rev-vdW-DF2//r²SCAN+rVV10 run on clean molybdenum (110) surface, reaction Mo(PhEt)2 → C16H19Mo* + H* (by C-H scission; Mo(PhEt)2 = bis(ethylbenzene)molybdenum) at a full inhibitor layer of butanethiol (bound by BuSH → C4H9S* + ½ H2; 5.9 per nm²), cell footprint 1.54 nm² (remark: not checked against measurements; from a constrained structure, not a true saddle; the inhibitors move aside, over an unknown barrier) finished: activation barrier (from the adsorbed state) = 4.81 eV
B3LYP-D4/C-PCM run on the aqueous cleavage of the Si-Si bond of Si(OH)-Si across the dimer of a nine-atom cage cut from Si(100) and capped with H (a cluster model of silicon) by OH⁻, 3 further explicit waters, etchant at 1 mol/L, direct path with no adduct (remark: this method missed its lab check; a lower path may exist) finished: Gibbs energy rise at 25 °C (between the two points that set ωB97M-V's barrier) = 75.7 kJ/mol
CCSD(T)//ωB97X-D3(BJ) run on dissociative attachment process e + WOS → S + WO⁻ in the gas phase (remark: not checked against measurements; some of this molecule's thresholds have a large triples correction; a ground state's spin is unsure) finished: thermochemical threshold energy at 0 K = 3.76 eV
optB88-vdW//rev-vdW-DF2 run on reaction Ni(iPr-amd)* → Ni* + iPr-amd* on Ni/Si-terminated NiSi(111), iPr-amd: N,N'-diisopropylacetamidinate (remark: the same calculation in rev-vdW-DF2 missed its lab check; DFT didn't follow the whole path) finished: activation barrier from the adsorbed reactant = 1.20 eV
r2SCAN run on glassy InGaZnO4, O atom (bonded to 1 In, 1 Ga and 1 Zn; 3.23 Å from the defect) at an O vacancy (charge +2; the missing O was bonded to 3 In; nearest metals In at 2.1 Å, In at 2.2 Å, In at 2.2 Å, Zn at 3.0 Å and In at 3.2 Å) (remark: such values missed their lab check; a learned potential made the glass) finished: quadrupole coupling C_Q of ¹⁷O = 5.05 MHz, field-gradient asymmetry η = 0.15
optB88-vdW//rev-vdW-DF2 run on dissociation of adsorbed HF into F* and H* on Ir(211) at a F precoverage of 14.6 nm⁻², 1.09 nm² of surface per periodic cell (remark: the same calculation in rev-vdW-DF2 missed its lab check on clean surfaces' barriers; an adsorbed state may be short-lived; the layer has a lower arrangement that the search missed; the layer rearranges into a higher form than its reference, and a lower one may exist; only an estimate, as no saddle converged) finished: activation barrier from the adsorbed reactant = 1.60 eV
LAK on r²SCAN geometries run on a-Ga-Zn-O (cation ratio Ga:Zn = 2:1), metal with a share of the trapped electrons at an O vacancy (charge 0) (remark: such values missed their lab check; a learned potential made the glass; some sites include a lasting rearrangement of the glass) finished: size of the quadrupole coupling C_Q of ⁷¹Ga (mean over 11 sites where that is Ga) = 20.8 MHz, size of the quadrupole coupling C_Q of ⁷¹Ga (lowest of 11 sites where that is Ga) = 11.5 MHz, size of the quadrupole coupling C_Q of ⁷¹Ga (highest of 11 sites where that is Ga) = 30.9 MHz, scatter (1σ) of the size of the quadrupole coupling C_Q of ⁷¹Ga (over 11 sites where that is Ga) = 5.6 MHz, size of the quadrupole coupling C_Q of ⁷¹Ga (mean over the 8 sites where it's bonded to 3 O) = 22.7 MHz, size of the quadrupole coupling C_Q of ⁷¹Ga (mean over the 3 sites where it's bonded to 4 O) = 15.6 MHz
r2SCAN run on a-In-Ga-O (cation ratio In:Ga = 1:5), O atom (bonded to 2 In and 1 Ga; 2.82 Å from the defect) at interstitial H (charge -1; as H on metal; nearest metals Ga at 1.7 Å, In at 2.3 Å, Ga at 2.5 Å, In at 2.8 Å and In at 3.1 Å) (remark: not checked against measurements; a learned potential made the glass; usually not the lowest form at this charge; without the cell's charged background, about 0.2 eV higher per unit of positive charge; with the core hole its sign may differ) finished: initial-state O 1s binding-energy shift (relative to its element's mean in the defect-free film) = -0.29 eV, initial-state O 1s binding-energy shift (relative to the same atom without the defect) = 0.04 eV
ωB97M-V/C-PCM//B3LYP-D4 run on Si–Ge bond cleavage in SiH(GeH3)2-GeH3 (a cluster model of SiGe) by HF in aqueous solution, 3 additional explicit H₂O, etchant at 1 mol L⁻¹, associative reaction path (remark: this method missed its lab check; in ωB97M-V/SMD it lies below a neighboring minimum, so is no barrier from that side) finished: Gibbs energy of the first transition state relative to the separated reactants (Si-F forms and 2 H transfers, 25 °C) = 98.3 kJ/mol, Gibbs energy of the third transition state relative to the separated reactants (H transfer, 25 °C) = 100.7 kJ/mol
r²SCAN-D4//ωB97X-D3(BJ) run on gaseous MoO⁺, quartet, cation of: molybdenum monoxide (remark: a ground state's spin is unsure) finished: electronic energy of the doublet relative to the quartet = 0.31 eV
ωB97M-V/SMD//B3LYP-D4 with no outer waters run on aqueous [Cu(C6H4NO2)(H2O)], distorted T-shaped, singlet, ligand bound by 1 carboxyl O and 1 ring N; ligand, in any protonation state: picolinate (remark: a structure keeps a stray imaginary mode) finished: Wiberg bond order from Cu to the ligand's ring N = 0.23, Wiberg bond order from Cu to the ligand's carboxyl O = 0.07, Wiberg bond order from Cu to water = 0.18
ωB97M-V//ωB97X-D3(BJ) run on gaseous MoOClI, name: chloroiodooxomolybdenum finished: ground-state spin multiplicity = 3
ωB97X-D3(BJ) run on gaseous GaHF⁺, singlet, cation of: fluorohydridogallium finished: Hirshfeld charge on the Ga atom = 1.11 e, Hirshfeld charge on the H atom = 0.07 e, Hirshfeld charge on the F atom = -0.17 e
RPBE run on regular silicon-silicon bond near the interface of Si4O5N2 on Si(001), 0.1 Å into the amorphous Si4O5N2 from interface 2, total charge 0, reaction: among the atoms of Si-Si + H2O, a step that breaks Si-Si and O-H and forms Si-H, Si-O and Si-H (remark: one path at one site in one model; not checked against measurements) finished: energy of the initial state relative to the neutral site alone and H2O in the gas = 0.80 eV, energy of the final state relative to the neutral site alone and H2O in the gas = 2.10 eV
r2SCAN run on non-crystalline In–Ga–Zn oxide with [In]:[Ga]:[Zn] = 4:1:1, Ga atom (bonded to 4 O; 3.92 Å from the defect) at an O vacancy holding one H (charge +1; as H on metal; the missing O was bonded to 3 In and 1 Ga; nearest metals In at 2.2 Å, In at 2.2 Å, In at 2.3 Å, Ga at 2.4 Å and In at 3.1 Å) (remark: such values missed their lab check; a learned potential made the glass) finished: quadrupole coupling C_Q of ⁷¹Ga = 14.0 MHz, field-gradient asymmetry η = 0.73
r²SCAN+rVV10//rev-vdW-DF2 run on step RhCl(CO)2* + H* → Rh(CO)2* + HCl* on Rh(111) with a preadsorbed H coverage of 6.0 nm⁻², 1.01 nm² of surface per periodic cell (remark: the same calculation in rev-vdW-DF2 missed its lab check on clean surfaces' barriers; only an estimate, as no saddle converged; the slab's lower magnetic state isn't used) finished: activation barrier from the separately adsorbed reactants = 1.96 eV